First-principles data

When Cl atom adsorbed on the clean Ir(111) surface (adsorbate density 0.98 nm^-2) is calculated with RPBE, the shortest Cl(adsorbate)-Ir(surface) bond length is 2.53 Å.